First-principles data

Compound & Case & Theory & Remark & Result \\
\hline
B–Na pair (neutral atoms, isolated) & positive sign corresponds to δ+ on Na, lowest electronic state obtained & scalar-relativistic r2SCAN & - & μ(R = 0.6 Å) -0.99 D; μ(R = 0.7 Å) 5.19 D; μ(R = 0.8 Å) 5.50 D; μ(R = 0.9 Å) 5.61 D; μ(R = 1 Å) 5.67 D; μ(R = 1.1 Å) 5.71 D \\
amorphous In-Ga-Zn oxide (In:Ga:Zn = 2:1:1) & O atom (neighbours Ga at 1.94 Å (which has 5 O), Zn at 2.04 Å (4 O), Zn at 2.13 Å (4 O), In at 2.16 Å (4 O); 2.65 Å from the defect) at an O vacancy (charge 0; the missing O was bonded to 3 In and 1 Zn; nearest metals In at 1.8 Å, In at 2.0 Å, Zn at 2.1 Å, In at 2.6 Å and Ga at 3.3 Å) & r²SCAN & such values missed their lab check; a learned potential made the glass & nuclear quadrupole coupling constant C_Q of ¹⁷O 2.34 MHz; quadrupolar asymmetry parameter ηQ 0.43 \\
the Σ19 (331)[1-10] symmetric tilt grain boundary in fcc Cu & - & RPBE & not checked against measurements & work of separation of the interface 1.88 J m-2 \\
GaN & complex of substitutional tin on the gallium site and a gallium vacancy (SnGa–VGa), charge -1, spin 1/2, about C1 symmetry, nucleus: N with 4 Ga at 1.94 to 1.96 Å, 2.97 Å from the atom with the most spin, the higher in isotropic coupling's size of 2 such & HSE & - & ¹⁴N Fermi contact hyperfine constant 5.12 MHz; dipolar hyperfine coupling T of ¹⁴N (A∥ = A_iso + 2T) 2.07 MHz; ¹⁴N quadrupole coupling constant e²qQ/h -0.05 MHz; Voronoi spin population of the atom 0.036 electrons; local s-channel spin population (PAW-sphere projection) 0.002 electrons; p-projected spin magnetization within the atom's PAW sphere 0.026 electrons \\
sinoite (Si2N2O) & substitutional iron on the silicon site (FeSi), charge +1, spin 3/2, about C1 symmetry, nucleus: Si with 1 O at 1.61 Å and 3 N at 1.71 to 1.75 Å, 3.04 Å from the atom with the most spin & r2SCAN on HSE06 geometries & the ground state is unsure; the isotropic part lacks core polarization & isotropic part of the ²⁹Si hyperfine tensor -6.62 MHz; axial component b of the ²⁹Si hyperfine tensor (A∥ = a + 2b) -0.95 MHz \\
bare Mo(110) slab & reaction MoO2Cl2 → MoO2Cl* + Cl* at a full inhibitor layer of chlorotrimethylsilane (bound by SiMe3Cl → SiC3H9* + Cl*; 2.0 per nm²), less one molecule per cell,, surface cell area 1.54 nm² & optB88-vdW//r2SCAN+rVV10 & not checked against measurements & reaction energy from the separated reactants to the adsorbed products -5.08 eV \\
InGaZnO4 with an amorphous structure & Zn atom (bonded to 4 O; 3.47 Å from the defect) at an O vacancy holding one H (charge +1; as H on metal; the missing O was bonded to 3 In and 1 Zn; nearest metals In at 2.1 Å, In at 2.3 Å, In at 2.4 Å, Zn at 2.4 Å and Zn at 3.0 Å) & r²SCAN & such values missed their lab check; a learned potential made the glass & QCC C_Q for Zn-67 19.8 MHz; quadrupolar asymmetry parameter ηQ 0.63 \\
Pt(111), with a quarter layer of O in fcc hollows (2×2) & etch step HBr(g) → Br (on 1 Pt) + H (on 1 O) (HBr splitting its H-Br bond, starting over Pt and O), 1.07 nm² cell & rev-vdW-DF2//r2SCAN+rVV10 & not checked against measurements; its electronic state is in doubt & adsorption energy before reaction (negative if bound) -0.46 eV; ΔE from the separated reactants to the product -1.15 eV \\
gaseous GeHF3 & name: trifluorogermane & PBE0-D3(BJ)//ωB97X-D3(BJ) & - & IE_v 13.94 eV \\
Si(111), with one F on each top Si atom & etch step (*Si)2SiF2 + H2O(g) → (*Si)SiF2(OH) + *SiH (H2O breaking the Si-Si back bond; once the site has reacted with 1 F2), 1.15 nm² cell & r2SCAN+rVV10 & an adsorbed atom starts beneath the surface & change in zero-point energy upon adsorption, before reaction 0.08 eV \\
monoclinic (P21/c) ZrO2 with Tm on 18.8% of the cation sites and compensating vacancies on 4.69% of the O sites & stress-free, one quasi-random Zr26Tm6O61 cell & r2SCAN+rVV10 & not checked against measurements; the monoclinic phase is strongly distorted & one third of the trace of the optical dielectric tensor 4.65 \\
La- and F-doped o-Hf0.5Zr0.5O2 (Pca2₁), La on 12.5% of cation sites and F on 6.25% of anion sites & zero stress, single Hf14Zr14La4O60F4 SQS, homogeneous polarization switching via Pbcm, O ions crossing the cation planes & r2SCAN+rVV10 & - & cell volume per cation at the saddle point 34.64 Å³; calculated VBM–CBM gap (at the transition state) 4.20 eV \\
splitting of Ti(NH)Cl2* into TiCl2* + NH* on the mixed nitrogen/titanium-terminated TiN(100) surface & - & RPBE//rev-vdW-DF2 & this method puts whole depositions too far uphill & reaction energy at infinite separation of the adsorbed species 1.76 eV \\
rutile TiO2 with 2 Sc for Ti and 1 O vacancy in 8 formula units & lowest arrangement found, (001) film at -2% biaxial strain, space group Imm2, the ideal rutile cell's axes a ≤ b, single domain at 0 K and fixed strain & r2SCAN+rVV10 with PBEsol's Born charges and ε∞ & this method missed its lab check; undoped rutile TiO2 comes out much too soft & secant permittivity along the film normal between ±1 MV/cm 41.7; out-of-plane ΔP at 1 MV/cm 3.61 μC cm⁻²; stored energy density at an out-of-plane field of 1 MV/cm 1.80 J/cm³ \\
the reaction PO* → O* + P* on Ru(10-15) & - & RPBE//rev-vdW-DF2 & not checked against measurements & reaction energy at infinite separation of the adsorbed species -0.93 eV \\
Na–Mn pair (neutral atoms, isolated) & b = 0 trajectory on the lowest electronic state found, as a function of relative translational energy & scalar-relativistic r2SCAN & not checked against measurements & minimum internuclear distance at a collision energy of 1000 eV 0.4135 Å; minimum internuclear distance at a collision energy of 3000 eV 0.2655 Å \\